First-principles data

PBE gives monoclinic ordered Hf0.25Zr0.25Ti0.5Si2 in Cm (at 2 GPa) a cell volume per atom of 15.3 Å^3/atom. PET-MAD-S 1.6 (machine-learned potential) predicts that Ti3V2N5 in Immm (-0.5% uniaxial strain along [100]) has a cell volume per atom of 9.2 Å^3/atom. PBEsol gives tetragonal Al2ZnSiO6 in P4/mmm a cell volume per atom of 9.6 Å^3/atom. PBEsol predicts that hexagonal SnTa in P6_3/mmc has a cell volume per atom of 26.7 Å^3/atom.